DFT results

[LAK] Sr₃Sn₂GeF₁₈ (R32) (remark: doubtful: it includes the strain energy of another functional's geometry): E_mix (ref. SrSnF₆ and SrGeF₆, both P312) = 1.034 meV atom⁻¹